Calculated properties

[HSE06 + spin-orbit coupling] zinc beryllium oxide Zn2BeO3 [Imm2], holes: peak thermoelectric power factor per relaxation time at room temperature = 9.5 ×10¹⁰ W/(m K² s), peak thermoelectric power factor per relaxation time at 600 K = 25 ×10¹⁰ W/(m K² s), peak thermoelectric power factor per relaxation time at 900 K = 43 ×10¹⁰ W/(m K² s)